The vacancy-H pair (V_Mg–H_i) in MgO in Fm-3m, cubic (charge +1, spin 1, about Cs symmetry, nucleus: Mg with 6 O at 2.00 to 2.23 Å, 4.81 Å from the atom with the most spin) was studied in hybrid DFT (HSE06) (remark: HSE06, which gave the structure, may spread the hole too far), where its ²⁵Mg quadrupolar coupling constant CQ equals 4.92 MHz, its quadrupole asymmetry parameter equals 0.05, its ∫(ρ↑ − ρ↓) dV over the atom's Voronoi cell equals 0.005 electrons, its s-projected spin magnetization within the atom's PAW sphere equals -0.002 electrons and its atomic d spin population ρd (PAW sphere) equals 0.002 electrons.